Computed values

formula & symmetry & system & theory & remark & result \\
\hline
hexagonal PbSiC2 & P6_3mc & (11-20)-oriented surface, 5.1 Å thin film & DFT (PBE) & - & nearest-neighbor distance averaged over all atoms 1.844 Å; film thickness t from the outermost nuclear positions 4.163 Å; closest atom–atom distance 1.450 Å \\
rhombohedral SnSi7C8 & R3m & N_C (site 7 of 8), x_N = 12.5% & DFT (PBE) & doubtful & net spin magnetization integrated over the cell 0.344 Bohr magnetons; highest spin magnetic moment among all atomic sites 0.087 Bohr magnetons \\
monoclinic HfZrSi2 & P2_1/c & - & DFT (PBEsol) & - & closest atom–atom distance 2.448 Å \\
tetragonal lutetium nickel borocarbide & I4/mmm & (100)-oriented surface, 8.7 Å thin film & DFT (PBE) & - & surface energy per unit area 2.24 J m⁻² \\
triclinic In3Al2As4Sb & P1 & Pb_In (site 1 of 3), substitution level 1/9 & DFT (r2SCAN) & - & substitution energy 1.41 eV \\
tetragonal Cd2SSe & P4/mmm & (110)-oriented surface, 11.0 Å thin film & PBE+D3 & - & valence band maximum below the vacuum level 5.17 eV \\
hexagonal Cs6YSc2As3Se3 & P-62m & - & PBE0 & - & calculated band gap 0.90 eV \\
NbH & I4/mmm & Ta substituting for Nb, 1 in 16 & MACE-MPA-0 (machine-learned potential) & doubtful: it relaxed to a cell whose proportions differ from the given one's by over 8% & substitution energy 0.23 eV \\